- SiC [R-3m], Ga substituting for Si, 12.5% Ga: GGA-PBE theoretical electronic gap between occupied and empty levels 0.000 eV
- Mo3InSe3 (molybdenum indium selenide) [P63/m], Bi-for-In substitution, on 1 of 4 sublattice sites: GGA-PBEsol theoretical electronic gap between occupied and empty levels 0.000 eV
- Ga2AlN3 [P3m1], neutral N interstitial, 36-atom cell: HSE06@PBE theoretical electronic gap between occupied and empty levels 1.964 eV, total magnetization of the cell 1 Bohr magnetons, maximum local spin moment 0.223 Bohr magnetons
- ordered In0.75Ga0.25P [R3m], Pb-for-In substitution (site 1 of 3), on 1 of 12 sublattice sites: DFT-LDA theoretical electronic gap between occupied and empty levels 0.000 eV